Simulation summary

Ti<sub>3</sub>CN<sub>2</sub> (C2/m, no. 12), (100)-oriented surface, 9.0 Å thick film | LDA | work function: 3.94 eV
IrCoCu2Al4 (Cmm2), V_{Al}⁰ (site 3 of 3), 32-atom cell, from the pure elements | r²SCAN (remark: doubtful: it includes the strain energy of another functional's geometry) | formation energy: 2.93 eV